Calculated properties

DFT-PBEsol predicts that B at the Σ9 (221)[1-10] symmetric tilt grain boundary in bcc W (1.11 solute atoms per nm²) (remark: the same calculation in r2SCAN missed its lab check) has a segregation energy from its most stable site in bulk W (negative if bound) (most stable site) of -3.55 eV.